Simulation summary

DFT (r2SCAN) predicts that Mg3Rh4Ge in P4/mmm has a mean Bader charge (Mg) of 1.59 e, a mean Bader charge (Rh) of -1.26 e and a mean Bader charge (Ge) of 0.25 e.